Simulation summary

Task: estimate the rev-vdW-DF2 result for CH2NH2(ads) on CoAl(110) with Al/Co termination.
Answer: net Bader charge on the adsorbate -0.53 e, work function change on adsorption (one adsorbate per 0.91 nm²) -0.95 eV and highest harmonic wavenumber of the adsorbate 3392 cm-1